Computed values

MgAs₃P (#7)
functional: GW (G0W0 from r2SCAN)
median energy of the optical transitions: 4.582 eV

SnCuBa (#12), (0 1 0) slab, 4.4 Å slab
functional: PBEsol
surface energy: 0.84 J/m2